First-principles data

Br* on W(110) | rev-vdW-DF2 | minimum adsorbate–surface Br–W distance: 2.64 angstrom